DFT results

compound & case & functional & shortest bond length Ni-Al [Å] & longest bond length Ni-Al [Å] & shortest bond length Ni-Ni [Å] & longest bond length Ni-Ni [Å] & bond length Ni-C (to the adsorbate) [Å] \\
\hline
pristine NiAl(110) & surface Ni atom (bonded to 6 Al and 4 Ni, and to C of the adsorbate; 0.1 Å below the adsorbate-free surface's top heavy atom; one of 2 alike) beside intact adsorbed CH3, surface concentration Γ = 1.08 nm⁻² & r2SCAN+rVV10 & 2.42 & 2.54 & 2.71 & 2.94 & 2.25 \\